With r2SCAN, we obtain for the (010) surface of InGaAlP3 [Imm2] (9.9 Å film) a specific surface energy of 0.88 J/m². With WC, we obtain for the (001) facet of cuprostibite (dicopper antimonide) (12.3 Å film) (remark: doubtful: it includes the strain energy of another functional's geometry) a specific surface energy of 0.67 J/m². With PBEsol, we obtain for the (110) surface of L10 NiPt [P4/mmm] (17.1 Å film) a specific surface energy of 2.47 J/m². With PBE+D4, we obtain for anticotunnite sodium monosulfide(001) (12.5 Å film) (remark: doubtful: it includes the strain energy of another functional's geometry) a specific surface energy of 0.45 J/m². Calculations on Li2PdH4(101) [I4/mmm] (14.7 Å film) with PBE yield a specific surface energy of 0.19 J/m². With PBE, we obtain for Ta2VC3(001) [Immm] (9.3 Å film) a specific surface energy of 3.43 J/m². Calculations on antifluorite dilithium selenide(111) (17.2 Å film) with PBEsol+D3 yield a specific surface energy of 0.59 J/m². With LDA, we obtain for hexagonal close-packed metallic silver(0001) (18.8 Å film) (remark: doubtful: it includes the strain energy of another functional's geometry) a specific surface energy of 1.15 J/m². Measurements on Ag (Fm-3m) find a mean surface energy of 1.14 J/m² (crystal-vapour).